First-principles data

Within r2SCAN+rVV10, the reaction AsH* → As* + H* (decomposition of an adsorbed fragment; the group's H moves to a surface Ge atom that is two bonds from its site) bridging the two atoms of one dimer (Ge and Ge) on otherwise clean germanium (001)-(2×1) surface (2.56 nm² cell) (remark: not checked against measurements) is found to have a net energy change on reaction, ΔE of 0.49 eV.

The band of the Si-Ge stretch of GeH3 bonded to Si (mixed with the motion of the slab's own bonds; 2 modes per cell) at the reacting site after the step Ge2H6(g) → GeH3* + GeH3* (at the two atoms of one dimer (bare Si and bare Si)) on otherwise H-covered Si0.5Ge0.5(001)-2×1 (2.5 nm² cell) was studied in rev-vdW-DF2 (remark: not checked against measurements; the product may have lower forms), where its IR intensity per cell with the field normal to the surface equals 0.0 km/mol.